Calculated properties

Al2Mg3Se6 (space group R-3m) by r²SCAN+rVV10 => heat of formation -1.25 eV per atom
CoNb2O6 (space group P42/mnm) by r²SCAN+DMFT at 600 K, paramagnetic => maximum instantaneous local moment along a single axis (DMFT) 2.86 μ_B, largest long-time local moment (z component, paramagnetic DMFT) 2.83 μ_B, PM-phase electronic gap within DMFT 2.77 eV
TeBr (space group C2/m) by rev-vdW-DF2 => theoretical smallest direct band-gap energy Eg,dir 0.80 eV
C49-TiSi2 by the RPA on two polymorphs (on r²SCAN's orbitals) => random-phase approximation (RPA) energy referenced to the alternative crystal structure -5 meV atom⁻¹
AgNi8Sc3 (space group R3m) by DFT (r2SCAN) => bulk modulus 159 GPa
Mn3Li4O8 (space group C2/m) by the RPA on the spins' coupling (on r²SCAN+U's orbitals) (remark: too small to rank the orders) => FM stabilisation energy in the random-phase approximation (RPA) -2 meV per magnetic atom
CoZrSi (space group Pnma) by PBEsol+DMFT at 600 K with a fixed double counting => minimum of the magnetic-ion character at the VBM and at the CBM (DMFT, 0 if gapless or if the gap is set by a wide band) 0.00 %
W2Y2O7 (space group C2/m) by r²SCAN+U+rVV10 => heat of formation -2.96 eV per atom
Ti3PbO7 (space group P2_1/m) by hybrid DFT (HSE06) => theoretical band gap 3.41 eV
rhombohedral FeF3 by DFT (r2SCAN) => theoretical band gap 2.96 eV
SnLa2Te (space group C2/c) by r²SCAN+rVV10 => magnetization M 0.00 μB per atom
CaMg3O4 (space group Cmmm) by AFQMC on cohesion (against r²SCAN) => auxiliary-field quantum Monte Carlo correction to the cohesive energy -0.08 eV per atom
CaBa2B6O12 (space group R-3), (10-17) surface by DFT (r2SCAN) => γ_surf 0.54 J/m^2
Hg5Te4S (space group R3m), (11-20) surface by r²SCAN+rVV10 => γ_surf 0.23 J/m^2
Zr6Pd7Al16 (space group Fm-3m), (111) surface by DFT (r2SCAN) => γ_surf 1.71 J/m^2
Y2Cl3 (space group C2/m), (20-1) surface by DFT (r2SCAN) => γ_surf 0.07 J/m^2